Computed values

With r2SCAN+D3(BJ)-ATM, we obtain for the point defect Si_S in CdI2-type HfS2 (substituted fraction x = 1/18) (remark: doubtful: the moment doesn't fit the electron count, so bands are partly filled on this k-mesh) a net spin moment of the cell of 1.75 μB and a largest spin moment on one atom of 0.531 μB.
With PBEsol+D3, we obtain for the point defect Ga_Zn (site 3 of 4) in BeZn4Te5 (space group R3m) (substituted fraction x = 1/16) (remark: doubtful: the moment doesn't fit the electron count, so bands are partly filled on this k-mesh) a net spin moment of the cell of 0.529 μB and a largest spin moment on one atom of 0.102 μB.
With r²SCAN, we obtain for a neutral O vacancy (site 1 of 3) in K2SrTa2O7 (space group I4/mmm) (24-atom cell) (remark: doubtful: the moment doesn't fit the electron count, so bands are partly filled on this k-mesh) a net spin moment of the cell of 1.25 μB and a largest spin moment on one atom of 0.114 μB.
With vdW-DF2, we obtain for the point defect Sb_Se in CdAl4P4Se (space group R3m) (substituted fraction x = 1/4) (remark: doubtful: the moment doesn't fit the electron count, so bands are partly filled on this k-mesh) a net spin moment of the cell of 0.557 μB and a largest spin moment on one atom of 0.128 μB.
Calculations on the point defect Bi_Te (site 6 of 6) in Cd5Zn2STe6 (space group P1) (substituted fraction x = 1/12) with PBEsol (remark: doubtful) yield a net spin moment of the cell of 0.120 μB and a largest spin moment on one atom of 0.023 μB.
Calculations on the neutral point defect Ru_Co in CrRu2Co (space group P4/mmm) (32 atoms/cell) with PBEsol (remark: doubtful) yield a net spin moment of the cell of 0.348 μB.
With r²SCAN, we obtain for the point defect Ni_Ag in BaAgSb (space group P63/mmc) (substituted fraction x = 1/8) (remark: doubtful: the moment doesn't fit the electron count, so bands are partly filled on this k-mesh) a net spin moment of the cell of 0.556 μB and a largest spin moment on one atom of 0.403 μB.
Calculations on the neutral point defect V_Ta in AlZrTaO6 (space group P42nm) (36 atoms/cell) with r²SCAN yield a net spin moment of the cell of 5 μB and a largest spin moment on one atom of 1.078 μB.
With HISS, we obtain for the neutral point defect Ar_i in HfTiI6 (space group P-31m) (24 atoms/cell) (remark: doubtful: the cells may differ in a second way, such as a distortion that only some of them made, so their differences needn't come from the stated change) a net spin moment of the cell of 6 μB and a largest spin moment on one atom of 1.632 μB.
With vdW-DF-cx, we obtain for the point defect P_O (5-fold site) in Li3TaO4 (space group P2/c) (substituted fraction x = 1/16) (remark: doubtful) a net spin moment of the cell of 0.110 μB and a largest spin moment on one atom of 0.062 μB.
With r²SCAN, we obtain for Cs substituting for K in a sheet of KOsOCl4 (1 in 4) (remark: doubtful) a net spin moment of the cell of 2.673 μB.
Calculations on the point defect Fe_Mo in W3MoS3Se5 (space group Pm) (substituted fraction x = 1/4) with r²SCAN yield a net spin moment of the cell of 2 μB and a largest spin moment on one atom of 1.799 μB.
Calculations on the neutral point defect Pb_Co in PbCo2F6 (space group P-31m) (27 atoms/cell) with MVS yield a net spin moment of the cell of 15 μB and a largest spin moment on one atom of 2.780 μB.
With AM05, we obtain for the neutral point defect V_Cl in antarcticite (CaH12O6Cl2) (42 atoms/cell) a net spin moment of the cell of 0.998 μB and a largest spin moment on one atom of 0.153 μB.
With r²SCAN, we obtain for the point defect Pt_Fe in rhombohedral BiFeO3 (space group R3c) (substituted fraction x = 1/8) a net spin moment of the cell of 4 μB and a largest spin moment on one atom of 3.881 μB.
With LDA+U, we obtain for the point defect Cr_Sn in cubic perovskite BaSnO3 (substituted fraction x = 1/8) a net spin moment of the cell of 2 μB and a largest spin moment on one atom of 2.388 μB.
With LDA, we obtain for the point defect Ag_Mo in molybdite (MoO3) (x_Ag = 25%) a net spin moment of the cell of 2.978 μB and a largest spin moment on one atom of 0.905 μB.
Calculations on the neutral point defect V_N (next to 3 Cr and 3 Ti) in Ti3Cr2C2N3 (space group R-3m) (40 atoms/cell) with HSE06 yield a net spin moment of the cell of 19 μB and a largest spin moment on one atom of 2.509 μB.
With r²SCAN, we obtain for the neutral point defect V_P (site 5 of 7) in Ga6Al2NP7 (space group Pm) (32 atoms/cell) (remark: doubtful) a net spin moment of the cell of 0.333 μB and a largest spin moment on one atom of 0.060 μB.
Calculations on the neutral point defect Cs_i in Cs2TiSb2 (space group Ibam) (30 atoms/cell) with TM yield a net spin moment of the cell of 1 μB and a largest spin moment on one atom of 0.492 μB.
With PBEsol, we obtain for the neutral point defect V_O (site 8 of 10) in Li6CuB4O10 (space group P1) (42 atoms/cell) a net spin moment of the cell of 2 μB and a largest spin moment on one atom of 0.602 μB.
Calculations on the neutral point defect V_Sc (site 1 of 2) in Sc2BiSbTe6 (space group Cm) (30 atoms/cell) with r2SCAN+D3(BJ) (remark: doubtful: the moment doesn't fit the electron count, so bands are partly filled on this k-mesh) yield a net spin moment of the cell of 2.778 μB and a largest spin moment on one atom of 0.461 μB.
With BEEF-vdW, we obtain for Ir substituting for Bi in Ba2AlBiO6 (space group Fm-3m) (1 in 4) (remark: doubtful: the moment doesn't fit the electron count, so bands are partly filled on this k-mesh) a net spin moment of the cell of 2.515 μB and a largest spin moment on one atom of 1.253 μB.
With HSEsol, we obtain for the point defect Zn_Au (4-fold site) in FrAuCl3 (space group I4/mmm) (substituted fraction x = 1/8) (remark: doubtful) a net spin moment of the cell of 1 μB.
With revM06, we obtain for As substituting for Cd in stannite Cu2CdSnS4 (space group I-42m) (1 in 4) (remark: doubtful) a net spin moment of the cell of 0.250 μB and a largest spin moment on one atom of 0.054 μB.
With MVS, we obtain for the point defect C_N (site 1 of 4) in Sn3Ge2SiN8 (space group R3m) (substituted fraction x = 1/32) a net spin moment of the cell of 1 μB and a largest spin moment on one atom of 0.245 μB.
Calculations on Co substituting for W (site 1 of 2) in monoclinic WO3 (space group P21/c) (1 in 8) with PBEsol yield a net spin moment of the cell of 3 μB and a largest spin moment on one atom of 1.314 μB.
With r²SCAN, we obtain for a neutral P vacancy (site 3 of 5) in InAl5P5Sb (space group Cm) (36-atom cell) a net spin moment of the cell of 0.996 μB and a largest spin moment on one atom of 0.110 μB.
Calculations on a neutral Mo vacancy in MoBr4 (space group C2/m) (30-atom cell) with LDA (remark: doubtful: the cell, or its vacuum, may be too small for this result) yield a net spin moment of the cell of 1.935 μB and a largest spin moment on one atom of 0.731 μB.
Calculations on the point defect Se_Ru in B20 RuGe (space group P213) (substituted fraction x = 1/16) with r2SCAN0 (remark: doubtful) yield a net spin moment of the cell of 0.250 μB and a largest spin moment on one atom of 0.243 μB.
Calculations on the point defect Sn_In in InPO4 (space group I41/amd) (substituted fraction x = 1/6) with BEEF-vdW (remark: doubtful) yield a net spin moment of the cell of 0.109 μB and a largest spin moment on one atom of 0.056 μB.
With r2SCAN+rVV10, we obtain for Sr substituting for Na in NaTl2MnCl6 (space group I4/m) (1 in 5) a net spin moment of the cell of 21 μB and a largest spin moment on one atom of 3.944 μB.